Simulation summary

Compound & Space group & System & Method & Result \\
\hline
monoclinic sodium lanthanum neptunium telluride Na$_3$LaNp$_2$Te$_6$ & C2/m & - & r2SCAN+rVV10 & energy separation between the spin-up and spin-down valence band maxima 0.95 eV; opposite-spin conduction band edge above the CBM 0.33 eV \\
C14 Laves phase KAu$_2$ & P6$_3$/mmc & - & r2SCAN meta-GGA & average interband dielectric loss factor ε″ over the 800–2500 nm band 11 \\
tetragonal Sr$_2$Ag$_4$In$_3$Sn intermetallic & P-4m2 & - & r2SCAN meta-GGA & plasma frequency ω$_p$ 4.84 eV; r.m.s. Fermi speed 6.98 ×10⁵ m/s; resistivity–mean free path product (ρλ) 15.6 ×10⁻¹⁶ Ω m²; smallest principal plasma frequency 2.37 eV; max. plasma freq. 5.68 eV; resistivity–mean free path product along the best axis 11.4 ×10⁻¹⁶ Ω m² \\
orthorhombic yttrium iridium carbide Y$_3$IrC$_4$ & Immm & 193Ir Mössbauer spectrum & r2SCAN meta-GGA & isomeric shift of iridium referred to Ir metal 0.35 mm/s \\
orthorhombic Ca$_3$MgIr$_3$ intermetallic & Cmcm & - & r2SCAN meta-GGA & formation energy per atom -0.45 eV per atom \\
tetragonal Y$_4$IrAg$_3$ intermetallic & P4/mmm & - & r2SCAN meta-GGA & interband ε$_2$ at 3 eV 6.9; interband ε$_2$ at 5 eV 8.3 \\
tetragonal potassium gallium iodide K$_2$GaI$_5$ & I4mm & - & r2SCAN+rVV10 & electron density-of-states effective mass 0.52 m0; effective density of states in the conduction band at 300 K 9.4e+18 per cm³; splitting between the lowest and second-lowest conduction bands 2.13 eV; hole mass 1.0 m0; hole DOS mass m$_{dh}$ 3.3 m0; 300 K effective density of valence-band states N$_V$ 1.5e+20 per cm³ \\
tetragonal MgRuSn$_4$ intermetallic & I4/mcm & - & r2SCAN meta-GGA & DOS at E$_F$ 0.22 per eV per atom \\
Co2Ni5Cu2 & C2/m & - & r2SCAN meta-GGA & net spin moment 0.77 Bohr magnetons per atom \\
monoclinic Y$_6$Ge$_2$SiTe$_3$ & C2/m & - & r2SCAN+rVV10 & formation energy per atom -1.39 eV per atom \\
orthorhombic lanthanum copper indium selenide La$_2$CuInSe$_5$ & Pnma & - & HSE06 hybrid DFT & calculated energy band gap 1.33 eV \\
trigonal potassium thallium neptunium oxide K$_3$TlNp$_2$O$_9$ & P-3m1 & - & r2SCAN meta-GGA & E above hull 24 meV/atom; cohesive energy (E$_{coh}$) 5.03 eV per atom; ρ$_{calc}$ 6.78 g/cm³; DFT+SOC formation energy -2.466 eV per atom \\
CsAgHfSe3 & P21/m & - & HSE06 hybrid DFT & calculated E$_g$^dir 1.44 eV; calculated SOC-corrected band gap 1.35 eV; calculated minimum direct band gap with spin-orbit coupling 1.41 eV \\
Rb2TaPd3S6 & Fmmm & - & r2SCAN meta-GGA & DOS at E$_F$ 0.44 per eV per atom \\
trigonal barium plutonium titanium oxide BaPuTiO$_6$ & P-31c & - & r2SCAN+U & magnetisation μ$_{0M}$ 0.16 T \\
C6H4Br2 & P21/c & - & r2SCAN+rVV10 & formation energy per atom 0.03 eV per atom \\
monoclinic CoOF$_3$ & C2/m & - & r2SCAN+U+rVV10 & shortest O–O distance 1.21 Å; shortest Co–F bond length 1.91 Å \\
TaRu2Pd & P4/mmm & - & r2SCAN meta-GGA & shortest Ru–Pd bond length 2.74 Å; shortest Ta–Ru bond length 2.74 Å \\
LiSiBO4 & I-4 & - & HSE06 hybrid DFT & calculated energy band gap 8.59 eV \\
monoclinic NHS$_2$O$_4$Cl$_2$ & P2$_1$/c & - & r2SCAN+rVV10 & electron density-of-states effective mass 1.8 m0; effective density of states in the conduction band at 300 K 5.9e+19 per cm³; splitting between the lowest and second-lowest conduction bands 0.04 eV; hole mass 8.4 m0; hole DOS mass m$_{dh}$ 13 m0; 300 K effective density of valence-band states N$_V$ 1.2e+21 per cm³ \\
orthorhombic beryllium tungsten nitride Be$_3$WN$_4$ & Pmn2$_1$ & - & r2SCAN meta-GGA & calculated E$_g$^dir 3.67 eV; calculated SOC-corrected band gap 3.31 eV \\
monoclinic Y$_3$GeTe$_2$ & C2/c & - & r2SCAN+rVV10 & occupied Te 5s band centre relative to E$_F$ -12.60 eV; 5p orbital population per Te atom (occupied states) 4.5; occupied Te 5p band centre relative to E$_F$ -4.27 eV \\
tetragonal potassium bismuth uranium oxide K$_2$BiUO$_6$ & P4/m & - & r2SCAN meta-GGA & ΔE(VB1–VB2) 0.73 eV \\
tetragonal Zr$_5$AlSn$_2$ intermetallic & I4/mcm & - & r2SCAN meta-GGA & normalized volume derivative of the magnetic moment, (V/M)(dM/dV) 19.1; bulk modulus B 110 GPa \\
tetragonal magnesium zinc vanadium oxide Mg$_6$ZnVO$_8$ & P4/mmm & - & HSE06 hybrid DFT & calculated energy band gap 2.26 eV \\
hexagonal Cs$_3$As (tricesium arsenide) & P6$_3$cm & - & r2SCAN+rVV10 & band gap pressure coefficient 218 meV/GPa; calculated dE_g/d ln V -2.45 eV; calculated direct-gap volume deformation potential a$_V$ -2.30 eV; bulk modulus B 11.2 GPa \\
Cu2ZnGa & Pmmn & - & r2SCAN meta-GGA & 4p orbital population per Ga atom (occupied states) 3.2; occupied Ga 4p band centre relative to E$_F$ -4.01 eV \\
C13H9N3O4Se & P-1 & - & r2SCAN+rVV10 & volume 10.2 Å^3/atom \\
orthorhombic strontium iron oxide Sr$_2$FeO$_3$ & Immm & - & r2SCAN+U shifted to the HSE06 gap & n (E ∥ a, λ = 589 nm) 2.23; refractive index along the b axis at 589 nm 2.05; refractive index for 589 nm light polarised parallel to the c-axis 2.03 \\
cubic potassium silver sulfide KAg$_3$S$_2$ & Fd-3m & - & r2SCAN shifted to the HSE06 gap & refractive index n (λ → ∞) 2.38; high-frequency dielectric constant ε$_∞$ 5.66; n at 589 nm 2.56; photon energy at which the direct absorption coefficient reaches 1 μm⁻¹ 2.77 eV; calculated onset energy in excess of the band gap E$_g$ 0.44 eV; photon energy at which the direct absorption coefficient reaches 10 μm⁻¹ 3.29 eV \\
monoclinic thallium bismuth oxide TlBiO$_2$ & C2/c & - & r2SCAN+rVV10 & effective mass of electrons 0.33 m0 \\
orthorhombic rubidium silver niobium sulfide Rb$_2$AgNbS$_4$ & Fddd & - & HSE06 hybrid DFT & calculated energy band gap 3.13 eV \\